Compound & Space group & Method & Result \\
\hline
LiCa2IO6 & R-3 & r²SCAN & magnetization M 0.00 μB/atom \\
Cu$_2$MgGeSe$_4$ & I$\bar{4}$2m & r2SCAN+rVV10 & shear modulus G 24 GPa; Young's modulus 65 GPa \\